[HSE06 ΔSCF on r2SCAN+rVV10 geometries] p(2×2) asymmetric-dimer reconstruction of clean Ge(100), surface Ge atom (bonded to 3 Ge, and to Si of the adsorbate; 0.5 Å below the adsorbate-free surface's top heavy atom) beside reacted SiI4 (split into I2Si (on Ge) and 2 × I (on Ge)), areal coverage of 0.78 per square nanometer (remark: its lab check passed, but had no case like this; a 3p hole stands in for the 3d one; other products may be lower): core-level Ge 3d5/2 binding energy (from the vacuum level of the adsorbate-free surface, calibrated to one measured line) = 33.60 eV, core-level Ge 3d5/2 binding-energy shift (relative to the substrate's own line) = -0.22 eV